Q: What does PET-MAD-S 1.6 (machine-learned potential) give for the trigonal RbLiPdF6(11-20) surface in P312 (d_slab = 5.2 Å)?
A: The surface formation energy is 0.9 J/m2.